Computed values

With PBEsol on r2SCAN geometries, we obtain for W diffusion via vacancies in PtAl2 (#225) (on the Al sublattice, in a pair with one Al vacancy) (remark: not checked against measurements; activation energies built on it missed their lab check) a migration barrier in all three dimensions of 1.62 eV and an energy of the highest solute–vacancy exchange transition state above the lowest-energy solute–vacancy pair of 1.62 eV.